Simulation summary

We ran HSE06 on a neutral Mo-on-S antisite (next to 2 Mo and 1 W) in a sheet of ZrWMoS6 (27-atom cell) (remark: doubtful: the result may have an error that comes from the set-up or the analysis) and found that its computed widest gap near the Fermi level is 0.294 eV.
We ran PET-OMat-S (machine-learned potential) on CoPt₆Ni₅ (space group No. 65) and found that its energy of formation is -0.10 eV per atom.
We ran PBEsol+DMFT on the (100) surface of FePd6Zn5 (space group C2/m) (6.5 Å film) and found that its computed band gap is 0.00 eV.
When Cu replacing Ni in ScNi₂B (space group No. 153) (1/18 substitution) is calculated with r2SCAN, the lattice constant a is 4.850 Å, the lattice constant c is 7.124 Å, the mean distance from the doped site to its 2 nearest neighbours is 1.987 Å and the change in volume per atom is 0.440 %.
When Cd replacing Ge in L12 Ni₃Ge (1/8 substitution) is calculated with MACE-MPA-0 (machine-learned potential), the substitution energy is 1.64 eV.
When Ge₂STe(010) (space group No. 11) (film thickness 8.0 Å) is calculated with HSE06, the computed smallest direct gap is 1.037 eV.
We ran r2SCAN on a film, in (101̄0) orientation, of Mg₂Co₃Ga (≈8-Å-thick layer with the outermost Co substituted by Fe, indices in the ordered crystal's lattice basis) and found that its density of states within about 0.2 eV of the Fermi level is 0.569 states/eV per atom, its spin polarisation near the Fermi level is -22.87 % and its largest spin moment on one atom is 2.829 μB.
When a sheet of TiSnS3Se (space group Pm) (2 layers) is calculated with r²SCAN+D3(BJ), the cleavage energy is 0.35 J/m².
When P replacing N in Hf₆InN (space group No. 148) (1/4 substitution) is calculated with r2SCAN (remark: doubtful), the substitution energy is 2.39 eV.
When P replacing Se (site 1 of 2) in Hg₄SSe₃ (space group No. 25) (1/12 substitution) is calculated with r²SCAN+D4, the substitution energy is 1.25 eV.
When Ti3Rh3Pt3Cu2Pd (space group P-1) is calculated with r2SCAN, the density of states within about 0.4 eV of the Fermi level is 0.352 states/eV per atom, the shear modulus (Hill average) is 108.8 GPa, the Young's modulus (Hill average) is 281.9 GPa, the energy of mixing from TiRhPtPd and TiRhPtCu in the Pmmm structure is -3.648 meV/atom, the Poisson's ratio (Hill average) is 0.295 and the longitudinal speed of sound in a polycrystal is 5.470 km/s.
When neutral Al on the Ni site (site 2 of 3) in CoPtNi₃Al₃ (space group No. 6) (24-atom host supercell) is calculated with PBEsol, the density of states within about 0.4 eV of the Fermi level is 0.543 states/eV per atom.
We ran r2SCAN on Mo substituting for Ta in K2TaRuO6 (space group Fm-3m) (1 in 4) (remark: not the ground state; doubtful) and found that its substitution energy is 2.67 eV.
We ran r2SCAN on the (10-10) surface of Sc3NiGa3Ge2 (space group P-62m) (22.9 Å film) and found that its mean distance to the nearest neighbour is 2.578 Å, its distance between the film's outermost nuclei is 21.55 Å and its shortest distance between two atoms is 2.439 Å.
We ran r2SCAN on MnNi₄Ge(100) (space group No. 12) (film thickness 3.7 Å) and found that its work function is 4.00 eV.
When La2RhNi8Al (space group Cmmm) is calculated with OFR2, the density of states within about 0.4 eV of the Fermi level is 1.005 states/eV per atom.
When PbAtI (space group Cm) is calculated with r2SCAN (remark: doubtful: it includes the strain energy of another functional's geometry), the energy of mixing from PbAt2 and PbI2 in the P63mc structure is 0.198 meV/atom.
We ran PBEsol on Sr replacing Gd (site 1 of 2) in Gd₂O₃ (space group No. 206) (1/16 substitution) and found that its lattice constant a is 10.74 Å, its mean distance from the doped site to its 6 nearest neighbours is 2.469 Å and its change in volume per atom is 0.648 %.
When Sc₅Ru₄In (space group No. 123) is calculated with MACE-MPA-0 (machine-learned potential), the volume is 17.8 Å³ per atom.
When vanadium at a substitutional site in fcc Cu (3.7% V doping) is calculated with r²SCAN+rVV10, the density of states within about 0.4 eV of the Fermi level is 0.363 states/eV per atom, the spin polarisation near the Fermi level is 14.81 %, the net spin moment of the cell is 2.794 μB and the largest spin moment on one atom is 2.084 μB.
When MoMnFeAl(110) (space group No. 216) (film thickness 4.1 Å) is calculated with rev-vdW-DF2 (remark: doubtful: it includes the strain energy of another functional's geometry), the surface energy is 2.72 J/m².
When a neutral Rh-on-Ga antisite in Y2RhGa6 (space group P-3) (27-atom cell, from the pure elements) is calculated with rMS-RPBEl (remark: doubtful: it includes the strain energy of another functional's geometry), the defect formation energy is -0.58 eV.
When a sheet of Bi2Sb2S3Te3 is calculated with HSE06, the computed widest gap near the Fermi level is 0.548 eV and the computed gap between filled and empty levels is 0.548 eV.
When SrRhO₆I (space group No. 149) is calculated with r²SCAN+rVV10, the mean electron mass is 0.92 electron masses.